Formula & Symmetry & System & Theory & Remark & Substitution energy [eV] \\
\hline
Rh3Zn & I4/mmm & Li substituting for Zn, 1 in 8 & DFT (r2SCAN) & - & 0.56 \\
Mo4SSe2Te5 & Cm, No. 8 & substitutional Br on the Se site (site 2 of 2), 1 of 4 replaced & rVV10 & - & 0.66 \\
InKS & Cmcm, No. 63 & substitutional Se on the S site, 1 of 12 replaced & rVV10 & doubtful: it includes the strain energy of another functional's geometry & 0.37 \\
Ga2In3Sb5 & F222, No. 22 & substitutional As on the Sb site (site 3 of 3), 1 of 15 replaced & hybrid DFT (HSE06) & - & -0.25 \\
GePdRuSi & Pmn21, No. 31 & substitutional Pb on the Si site, 1 of 8 replaced & hybrid DFT (HSE06) & doubtful: it includes the strain energy of another functional's geometry & 2.47 \\
K2NaNbO4 & I-4, No. 82 & substitutional Rb on the K site (site 2 of 2), 1 of 10 replaced & AM05 & doubtful: it includes the strain energy of another functional's geometry & 0.16 \\
Au13In3 & P-6m2, No. 187 & substitutional Cd on the In site (site 1 of 2), 1 of 6 replaced & MS-PBEl & doubtful: it includes the strain energy of another functional's geometry & 0.02 \\
CaMg4Pd2 & P42/mnm & Sn substituting for Mg, 1 in 16 & DFT (LDA) & doubtful: it includes the strain energy of another functional's geometry & -0.67 \\